First-principles data

Task: estimate the DD-r²SCAN result for a pair made of the H interstitial and the F interstitial in c-In2O3 (minimum-energy configuration at every charge state) (remark: the supercell may bias an open shell's anisotropy; not checked against measurements).
Answer: lowest principal value of the defect elastic dipole, q = +1, Fermi energy at the valence-band maximum (expansion positive) 6.8 eV, P_2 (principal elastic dipole components ordered P_1 ≤ P_2 ≤ P_3, positive = expansive), q = +1, E_F = E_VBM 14.4 eV and maximum eigenvalue of the elastic dipole tensor P_ij for q = +1 and E_F = E_VBM (positive = expansive) 16.5 eV

Q: What does RPBE give for the N-terminated rock-salt TiN(111) / L12 Al3Sc(111) junction (bottom layer first, 4 lower to 1 upper surface cells, strain at most 1.8%, close-packed rows parallel) (remark: the same calculation in r2SCAN missed its lab check; an idealized interface)?
A: The work of adhesion W_ad of the TiN (lower)/Al3Sc (upper) interface is 3.58 J m-2.

Q: What does r²SCAN on r²SCAN+rVV10 geometries give for a surface Al atom (bonded to 5 O; 0.7 Å below the adsorbate-free surface's top heavy atom) beside reacted SiH2 (split into Si (on O) and 2 × H (on Al)) on bare (0001) surface of α-Al2O3 (0.73 nm⁻² coverage) (remark: other products may be lower)?
A: The ground-state QTAIM charge of Al is 2.48 e and the final-state partial charge on Al from Bader analysis, including the charge of the core hole is 2.92 e.

Task: estimate the transition-state theory on rev-vdW-DF2//r²SCAN+rVV10 result for chlorotrimethylsilane adsorbed on a-Si3N4 with an areal density of 4.3 per nm² for NH2 and 4.3 per nm² for NH (1.16 nm² surface unit cell, gas-phase pressure of 10 Pa) (remark: not checked against measurements; one patch of a glass that a learned potential made; the slab has a lower form).
Answer: log10 θ_eq of the intact molecule at 250 °C, neglecting reactions -7.8

Task: estimate the r²SCAN result for an ordinary bond between two C atoms close to where SiO2 meets the polar faces of 4H-SiC (interface model 4) (1.1 Å into the 4H-SiC from interface 1, the Si face, (0001), of 4H-SiC against SiO2, total charge 0, reaction: C-C + HCl → C-Cl + H-C) (remark: one path at one site in one model; not checked against measurements).
Answer: E_IS relative to neutral site + HCl(g) 0.94 eV and energy at the top of the minimum-energy path relative to the unreacted neutral site and isolated HCl 5.31 eV

Q: What does detailed balance with unit sticking on rev-vdW-DF2 give for Ir(MeCp)(chd) adsorbed on Ir(211) (chd: 1,3-cyclohexadiene) (remark: this method missed its lab check on binding energies; some starts fell apart, so it may be short-lived)?
A: The base-10 logarithm of the desorption rate constant in s⁻¹ at 200 °C is -33.0, the base-10 logarithm of the desorption rate constant in s⁻¹ at 300 °C is -23.8 and the base-10 logarithm of the desorption rate constant in s⁻¹ at 400 °C is -17.4.

Task: estimate the rev-vdW-DF2 result for the band of the rock of SiH3 bonded to Si (mixed with the rock of SiH2 bonded to two Si; 2 modes per cell) at the reacting site before the step Si2H5* → SiH* + SiH4(g) (at two bonded surface atoms (Si-Si2H5 and Si-H)) on otherwise H-passivated (110) surface of Si (in-plane cell area of 1.3 nm²).
Answer: intensity-weighted band centre (harmonic) 490 cm⁻¹

Q: What does rev-vdW-DF2//r²SCAN+rVV10 give for the removal of one surface atom as H2O(g) on initially bare amorphous InGaZnO4, after adsorbing 5.2 H per nm² (1.16 nm² cell) (remark: not checked against measurements; a rebuilt layer, which a real surface needn't reach; an upper bound; one patch of a glass that a learned potential made)?
A: The E_rem, lowest value among the sites found, any ligands sourced from the surface is 1.44 eV.

Task: estimate the r²SCAN result for a pair made of interstitial C and Al at the Si position in 4H-SiC (4H polytype, charge +1, Cs symmetry, atom: the defect's C, with 1 C, 1 Si and 1 Al as neighbours).
Answer: maximum eigenvalue of the atom's 3×3 on-site Hessian block (all other atoms frozen) 79.3 eV/Å², on-site force constant along the intermediate principal axis (all other atoms fixed) 15.7 eV/Å² and smallest eigenvalue of the on-site force-constant matrix with all other atoms held fixed 6.80 eV/Å²

Task: estimate the PBE0-D3(BJ) result for the gas-phase reaction Nb(NtBu)Et3 → Nb(NtBu)Et2 + Et.
Answer: d_reactant(Nb-C), leaving ligand 2.167 Å, summed Wiberg-Mayer bond order to the departing ligand 0.85, relaxed force constant of the bond that breaks 192 N/m, Bader fragment charge of the leaving ligand before dissociation -0.47 e and electronic bond dissociation energy without fragment relaxation 330 kJ/mol

Q: What does DFT-LDA give for Pca2₁ ZrO2 with 6.25% Er on cation sites, compensated by vacancies on 1.56% of O sites ((001) film, +2% biaxial strain, Zr30Er2O63 SQS cell, single domain, axis 1 = long axis, axis 3 ∥ P (fluorite reference)) (remark: not checked against measurements)?
A: The 33 component of the piezoelectric stress tensor e is -2.12 C/m2, the 31 component of the piezoelectric stress tensor e is -1.81 C/m2, the 32 component of the piezoelectric stress tensor e is -1.74 C/m2, the 15 component of the piezoelectric stress tensor e is -0.35 C/m2 and the 24 component of the piezoelectric stress tensor e is 0.61 C/m2.

Q: What does HSE give for interstitial Ti in wurtzite GaN (P63mc) (charge +1, spin 3/2, about C3v symmetry, nucleus: Ga with 4 N at 1.95 to 1.96 Å, 3.8 Å from the atom with the most spin, mean of 3 alike) (remark: the ground state is unsure; the isotropic part lacks core polarization)?
A: The isotropic hf interaction constant a of ⁶⁹Ga is 17.9 MHz and the Ga-69 dipolar hyperfine constant A_dip (A∥ = A_iso + 2A_dip) is 0.68 MHz.